Simulation summary

Within DFT-HSE06, Mg on Hf's site next to interstitial Cu in monoclinic HfO2 (space group P21/c) (charge +2, spin 1/2, about C1 symmetry, nucleus: Cu with 4 O at 1.81 to 1.84 Å, 1 Mg at 2.49 Å and 1 Hf at 2.65 Å, part of the defect, 3.57 Å from the atom with the most spin) is found to have a net unpaired spin inside the atomic Voronoi polyhedron of -0.002 electrons and a Nd↑ − Nd↓ in the atom's PAW sphere of -0.001 electrons. Nb on Si's site in 4H-SiC (space group P63mc) (4H polytype, charge 0, spin 1/2, on the quasi-cubic site of Si, about C1 symmetry, nucleus: Nb with 4 C at 2.02 to 2.12 Å, part of the defect and with the most spin) was studied in r²SCAN on HSE06 geometries (remark: not fully relaxed), where its net unpaired spin inside the atomic Voronoi polyhedron equals 0.666 electrons.